DFT results

We ran rev-vdW-DF2 on Nb on W's site in free-standing monolayer WSe2 (2H) under 2% biaxial tension (remark: a carrier spreads over the cell; a lower bound, as the guest's own compounds aren't counted; not checked against measurements) and found that its formation energy when neutral (W-rich, with Nb from bcc Nb) is -0.91 eV and its formation energy when neutral (Se-rich, with Nb from bcc Nb) is -2.36 eV.
When Ti on Mo's site beside O on S's site in free-standing monolayer 2H-MoS2 is calculated with HSE (remark: a lower bound, as the guest's own compounds aren't counted; not checked against measurements), the formation energy when neutral (Mo-rich, with Ti from hcp Ti and O from O2 gas) is -2.92 eV and the formation energy when neutral (S-rich, with Ti from hcp Ti and O from O2 gas) is -4.38 eV.
When Ga_Sn in free-standing monolayer 1T-SnS2 is calculated with HSE (remark: a lower bound, as the guest's own compounds aren't counted; not checked against measurements), the formation energy when neutral (Sn-rich, with Ga from solid Ga) is 1.11 eV and the formation energy when neutral (S-rich, with Ga from solid Ga) is -0.25 eV.
We ran HSE on Cl on S's site in free-standing monolayer SnS (puckered) (remark: depends on the cell's size; not checked against measurements) and found that its formation energy when neutral (from Cl2 gas and α-S) is 0.62 eV.
We ran HSE on Na adatom on a freestanding h-BN monolayer (remark: lacks dispersion, which matters here; not checked against measurements) and found that its formation energy when neutral (from bcc Na) is 1.04 eV.
When an adatom of Se on free-standing monolayer 1T-ZrSe2 is calculated with rev-vdW-DF2 (remark: depends on the cell's size; not checked against measurements), the formation energy when neutral (from solid Se) is 0.64 eV, the formation energy when neutral (Zr-rich) is 2.59 eV and the formation energy when neutral (Se-rich) is 0.64 eV.
We ran HSE on a vacancy of P beside a vacancy of P across the layer in free-standing monolayer phosphorene (remark: depends on the cell's size; not checked against measurements) and found that its formation energy when neutral (from black P) is 2.39 eV and its formation energy when neutral (with P from the monolayer itself) is 2.41 eV.
When gold atom replacing sulfur in a free-standing 2H-WS2 monolayer is calculated with HSE (remark: not checked against measurements), the formation energy when neutral (from fcc Au and α-S) is 3.80 eV.
When In-substitutional Sn in freestanding ML InSe is calculated with rev-vdW-DF2 (remark: a carrier spreads over the cell; a lower bound, as the guest's own compounds aren't counted; not checked against measurements), the formation energy when neutral (In-rich, with Sn from α-Sn) is 1.00 eV and the formation energy when neutral (Se-rich, with Sn from α-Sn) is 0.11 eV.
When S-substitutional O in freestanding ML GaS is calculated with rev-vdW-DF2 (remark: not checked against measurements), the formation energy when neutral (from O2 gas and α-S) is -1.41 eV.
When platinum atom replacing molybdenum in a free-standing 2H-MoSe2 monolayer is calculated with rev-vdW-DF2 (remark: not checked against measurements), the formation energy when neutral (from fcc Pt and bcc Mo) is 3.87 eV.
When Re_Hf in free-standing monolayer 1T-HfS2 is calculated with r2SCAN+rVV10 (remark: a lower bound, as the guest's own compounds aren't counted; not checked against measurements), the formation energy when neutral (Hf-rich, with Re from hcp Re) is 4.88 eV and the formation energy when neutral (S-rich, with Re from hcp Re) is -0.33 eV.
When free-standing pentagonal PdSe2 ML with Rh on one Pd site is calculated with r2SCAN+rVV10 (remark: not checked against measurements), the formation energy when neutral (from fcc Rh and fcc Pd) is 0.75 eV.
We ran r2SCAN+rVV10 on a coplanar Se vacancy pair on neighbouring sites in free-standing 1T-PtSe2 monolayer (remark: depends on the cell's size; not checked against measurements) and found that its formation energy when neutral (from solid Se) is 4.21 eV, its formation energy when neutral (Pt-rich) is 3.15 eV and its formation energy when neutral (Se-rich) is 4.21 eV.
We ran r2SCAN+rVV10 on OH on Se's site in free-standing monolayer GaSe (remark: a lower bound, as the guest's own compounds aren't counted; not checked against measurements) and found that its formation energy when neutral (Ga-rich, with O from O2 gas and H from H2 gas) is -1.67 eV and its formation energy when neutral (Se-rich, with O from O2 gas and H from H2 gas) is -0.41 eV.
When gold atom replacing molybdenum in a free-standing 2H-MoTe2 monolayer is calculated with r2SCAN+rVV10 (remark: a lower bound, as the guest's own compounds aren't counted; not checked against measurements), the formation energy when neutral (Mo-rich, with Au from fcc Au) is 3.40 eV and the formation energy when neutral (Te-rich, with Au from fcc Au) is 2.74 eV.
We ran HSE on Sn-substitutional In in freestanding ML SnO (remark: not checked against measurements) and found that its formation energy when neutral (from solid In and α-Sn) is 0.74 eV.